Task: estimate the PET-OMat-S (machine-learned potential) result for VRhNiZn (110) (space group P4mm) (5.7 Å thick film).
Answer: surface energy 2.00 J/m^2

Q: What does DFT (LDA) give for the (110) surface of PuIn (space group P4/mmm) (13.2 Å film)?
A: The surface energy is 1.18 J/m^2.

Q: What does DFT (r2SCAN) give for ZnTa2O6 (001) (space group P42/mnm) (9.2 Å thick film)?
A: The surface energy is 1.99 J/m^2.

Q: What does EAM (force field) give for the (11-20) surface of PtAg2Cu3 (space group R3m) (6.8 Å film)?
A: The surface energy is 1.58 J/m^2.

Q: What does hybrid DFT (HSE06) give for Ta8Sn (100) (space group I4/mmm) (9.8 Å thick film) (remark: doubtful: it includes the strain energy of another functional's geometry)?
A: The surface energy is 3.18 J/m^2.

Task: estimate the hybrid DFT (HSE06) result for BaAgSi (100) (space group Immm) (4.5 Å thick film) (remark: doubtful: it includes the strain energy of another functional's geometry).
Answer: surface energy 0.65 J/m^2

Task: estimate the HISS+SOC result for Mg3Y3Pt2Al (10-10) (space group P-62m) (6.4 Å thick film) (remark: doubtful: it includes the strain energy of another functional's geometry).
Answer: surface energy 1.28 J/m^2

Q: What does hybrid DFT (HSE06) give for Ti6GaC (11-20) (space group R-3) (7.7 Å thick film) (remark: doubtful: it includes the strain energy of another functional's geometry)?
A: The surface energy is 2.24 J/m^2.

Q: What does vdW-DF2 give for CoAg2Al2 (110) (space group I4mm) (14.6 Å thick film) (remark: doubtful: it includes the strain energy of another functional's geometry)?
A: The surface energy is 0.69 J/m^2.

Q: What does rev-vdW-DF2 give for the (11-20) surface of HfTiPd4Al2 (space group P-6m2) (10.6 Å film) (remark: doubtful: it includes the strain energy of another functional's geometry)?
A: The surface energy is 1.94 J/m^2.

Q: What does HISS give for the (010) surface of InGaSe3 (space group Cc) (11.9 Å film) (remark: doubtful: it includes the strain energy of another functional's geometry)?
A: The surface energy is 0.33 J/m^2.

Q: What does MACE-MPA-0 (machine-learned potential) give for Sc2Al3Ge2 (100) (space group C2/m) (14.4 Å thick film)?
A: The surface energy is 1.05 J/m^2.

Q: What does DFT-PBEsol give for the (001) surface of tetragonal CsO2 (space group I4/mmm) (10.7 Å film)?
A: The surface energy is 0.12 J/m^2.

Task: estimate the PET-OMat-S (machine-learned potential) result for BaSr2Zn4 (100) (space group Immm) (4.4 Å thick film).
Answer: surface energy 0.42 J/m^2

Q: What does hybrid DFT (HSE06) give for LaNiGe2 (010) (space group Pnma) (10.5 Å thick film) (remark: doubtful: it includes the strain energy of another functional's geometry)?
A: The surface energy is 1.16 J/m^2.

Task: estimate the DFT-PBEsol result for Au2Sn3 (11-20) (space group R-3c) (10.9 Å thick film).
Answer: surface energy 0.77 J/m^2

Task: estimate the PET-OMAD-S (machine-learned potential) result for the (001) surface of ScHfZr2 (space group Pnma) (12.8 Å film).
Answer: surface energy 1.78 J/m^2

Task: estimate the DFT (r2SCAN) result for Sc2SbS (11-20) (space group R3m) (3.7 Å thick film).
Answer: surface energy 0.79 J/m^2

Q: What does vdW-DF-cx give for Ta3Mo (100) (space group Pmma) (9.2 Å thick film) (remark: doubtful: it includes the strain energy of another functional's geometry)?
A: The surface energy is 3.02 J/m^2.

Q: What does HISS give for Zr3RuFe2 (101) (space group P4/mmm) (12.0 Å thick film) (remark: doubtful: it includes the strain energy of another functional's geometry)?
A: The surface energy is 2.10 J/m^2.

Task: estimate the vdW-DF3-opt1 result for MoNi2 (001) (space group I4/mmm) (10.7 Å thick film).
Answer: surface energy 2.53 J/m^2

Q: What does PET-OMat-S (machine-learned potential) give for the (100) surface of Ti2NiAl (space group I4/mmm) (4.1 Å film)?
A: The surface energy is 1.65 J/m^2.

Q: What does DFT-PBEsol give for the (11-20) surface of CuGePS (space group R3m) (3.7 Å film)?
A: The surface energy is 0.55 J/m^2.

Task: estimate the DFT (r2SCAN) result for LiCl (10-10) (space group P63/mmc) (12.3 Å thick film).
Answer: surface energy 0.33 J/m^2